| Crystal | Symmetry | Theory | Remark | Formation energy from the elements [eV/atom] | experimental value |
|---|---|---|---|---|---|
| Cd<sub>2</sub>MgS<sub>3</sub> | Cmc2<sub>1</sub>, no. 36 | r2SCAN+rVV10+SOC | doubtful: it includes the strain energy of another functional's geometry | -1.13 | - |
| Ni<sub>2</sub>Hf<sub>4</sub>AsP | P-1, no. 2 | optB88-vdW | doubtful: it includes the strain energy of another functional's geometry | -0.86 | - |
| MoLa<sub>2</sub>O<sub>6</sub> | I4<sub>1</sub>/acd, no. 142 | DFT-PBEsol | - | -2.99 | - |
| TaAu<sub>3</sub>Se<sub>4</sub> | P-43m, no. 215 | PET-OMat-S (machine-learned potential) | - | -0.34 | - |
| AgAlSTe | Cc | DFT-r2SCAN | - | -0.65 | - |
| HgFr<sub>4</sub>AsP | P2<sub>1</sub>/m, no. 11 | DFT-HSE06 | - | -0.37 | - |
| Nb<sub>3</sub>S<sub>4</sub> | P6<sub>3</sub>/m, no. 176 | DFT-HSE06 | doubtful: it includes the strain energy of another functional's geometry | -1.30 | - |
| GaCo<sub>3</sub>Fe<sub>2</sub> | P-3m1, no. 164 | DFT (LDA) | doubtful: it includes the strain energy of another functional's geometry | -0.12 | - |
| Zr<sub>4</sub>N<sub>5</sub> | C2/m, no. 12 | DFT-r2SCAN | - | -1.85 | - |
| Au<sub>3</sub>Pd<sub>5</sub>Rh | Imm2, no. 44 | MACE-MPA-0 (machine-learned potential) | - | 0.01 | - |
| Y6Cu2Zn3Ag | I4mm | DFT-PBEsol | - | -0.31 | - |
| WTaS<sub>4</sub> | Pmmn, no. 59 | MACE-MPA-0 (machine-learned potential) | doubtful: it includes the strain energy of another functional's geometry | -0.92 | - |
| Cu<sub>2</sub>Ir<sub>5</sub> | Immm, no. 71 | PET-OMAD-S (machine-learned potential) | - | 0.07 | - |
| HfTiSi2O8 | Immm | r2SCAN+rVV10 | doubtful: it includes the strain energy of another functional's geometry | -3.20 | - |
| Pt<sub>4</sub>Rh<sub>4</sub>Ti<sub>3</sub>ScMg<sub>4</sub> | P-42m, no. 111 | DFT-r2SCAN | - | -0.89 | - |
| K3H2F | Immm | DFT-r2SCAN | - | -1.16 | - |
| Rb4SSe | P4/mmm | PET-OMat-S+D3(BJ) (machine-learned potential) | - | -1.10 | - |
| PbSnSSe | Cm | GAM | doubtful: it includes the strain energy of another functional's geometry | -0.34 | - |
| LaBrI<sub>2</sub> | Cmcm, no. 63 | MACE-MPA-0+D3(BJ) (machine-learned potential) | - | -2.07 | - |
| CrSbSe | P2<sub>1</sub>3, no. 198 | PET-OMat-S (machine-learned potential) | - | -0.20 | - |
| In<sub>5</sub>Ag<sub>9</sub> | P3m1, no. 156 | DFT-HSE06 | - | 0.06 | - |
| Al<sub>7</sub>Ag<sub>5</sub> | Cmmm, no. 65 | SevenNet-0 (machine-learned potential) | - | -0.06 | - |
| K2RbTlCd2Si2S8 | P222 | SevenNet-l3i5+D3(BJ) (machine-learned potential) | - | -0.99 | - |
| Sn2GeTe2Se2 | C2/m | DFT-PBEsol | - | -0.22 | - |
| chalcopyrite ZnGeSb<sub>2</sub> | - | DFT-PBEsol | - | 0.03 | - |
| Mg<sub>5</sub>SrSe<sub>5</sub>S | Cm, no. 8 | DFT-r2SCAN | - | -1.59 | - |
| β-ZnP2 | P21/c | MS1 | doubtful: it includes the strain energy of another functional's geometry | -0.26 | ZnP2 (phase not stated): formation enthalpy -24.3 kcal/mol, or -0.351 eV/atom (298 K) |
| Mo3GaB3 | Imm2 | SevenNet-0 (machine-learned potential) | - | -0.46 | - |
| Pb2ZnSnSe2Te2 | P-1 | DFT-r2SCAN | - | -0.40 | - |
| CuAgAs₂O₄ | #1 | DFT-PBEsol | - | -0.82 | - |
| Sr<sub>2</sub>NH | Fd-3m, no. 227 | DFT-r2SCAN | - | -0.78 | - |
| Ru<sub>2</sub>V<sub>5</sub> | C2/m, no. 12 | PET-OMAD-S (machine-learned potential) | - | -0.31 | - |